{"compound": "Fe2NiSn", "space_group": "P4/mmm", "method": "LAK", "remark": "doubtful: it includes the strain energy of another functional's geometry", "formation energy [eV per atom]": 0.13}
{"compound": "LuCr2Ga2", "space_group": "No. 139", "method": "DFT-PBEsol", "formation energy [eV per atom]": -0.14}
{"compound": "AgCu2AsSe4", "space_group": "No. 111", "method": "PET-OMAD-S (machine-learned potential)", "formation energy [eV per atom]": 0.01}
{"compound": "InAl2BAs4", "space_group": "No. 8", "method": "DFT-r2SCAN", "formation energy [eV per atom]": -0.23}
{"compound": "La3Cu3Bi4", "space_group": "No. 220", "method": "AM05", "remark": "doubtful: it includes the strain energy of another functional's geometry", "formation energy [eV per atom]": -0.67}
{"compound": "Na2AlBO4", "space_group": "No. 82", "method": "DFT-r2SCAN", "formation energy [eV per atom]": -2.62}
{"compound": "ordered Ga0.25In0.75P0.75As0.25", "space_group": "No. 6", "method": "SCAN+rVV10", "formation energy [eV per atom]": -0.31}
{"compound": "Ni3Ag2CuSn2", "space_group": "No. 6", "method": "OFR2", "remark": "doubtful: it includes the strain energy of another functional's geometry", "formation energy [eV per atom]": 0.04}
{"compound": "K2HgTiSe4", "space_group": "I-42m", "method": "DFT (LDA)", "formation energy [eV per atom]": -0.97}
{"compound": "Nb2Cr3Fe", "space_group": "No. 166", "method": "DFT-r2SCAN", "remark": "doubtful", "formation energy [eV per atom]": 0.13}
{"compound": "La5Cu4Al", "space_group": "P4/mmm", "method": "DFT-HSE06", "formation energy [eV per atom]": -0.21}
{"compound": "Mg2SbPO6", "space_group": "Cmcm", "method": "DFT-PBEsol", "formation energy [eV per atom]": -2.42}
{"compound": "FeRh4ZnSn2", "space_group": "P4/mmm", "method": "DFT-r2SCAN", "remark": "not the ground state", "formation energy [eV per atom]": -0.43}
{"compound": "Ba2AgMg4Al3", "space_group": "No. 115", "method": "PET-OMat-S (machine-learned potential)", "formation energy [eV per atom]": -0.09}
{"compound": "Cd8SSe2Te5", "space_group": "Pmm2", "method": "AM05", "remark": "doubtful: it includes the strain energy of another functional's geometry", "formation energy [eV per atom]": -0.41}
{"compound": "Pt3SnSb2", "space_group": "No. 63", "method": "r2SCAN+rVV10+SOC", "remark": "doubtful: it includes the strain energy of another functional's geometry", "formation energy [eV per atom]": -0.45}
{"compound": "Fe3TlCd2", "space_group": "No. 123", "method": "SevenNet-l3i5 (machine-learned potential)", "formation energy [eV per atom]": 0.48}
{"compound": "Co2PtCu8", "space_group": "No. 12", "method": "optPBE-vdW", "remark": "doubtful: it includes the strain energy of another functional's geometry", "formation energy [eV per atom]": 0.06}
{"compound": "ordered TiReS3.5Te0.5", "space_group": "No. 6", "method": "DFT (LDA)", "formation energy [eV per atom]": -1.14}
{"compound": "ZnAl4As4Te", "space_group": "No. 160", "method": "DFT-HSE06", "formation energy [eV per atom]": -0.59}
{"compound": "Lu2Se3", "space_group": "R-3", "method": "DFT-r2SCAN", "formation energy [eV per atom]": -2.08}
{"compound": "AuPd4", "space_group": "No. 139", "method": "DFT-HSE06", "formation energy [eV per atom]": -0.04}
{"compound": "MgSrCaFeO6", "space_group": "No. 216", "method": "DFT-r2SCAN", "formation energy [eV per atom]": -1.97}
{"compound": "FeRu5Sn6", "space_group": "No. 12", "method": "DFT-HSE06", "formation energy [eV per atom]": -0.19}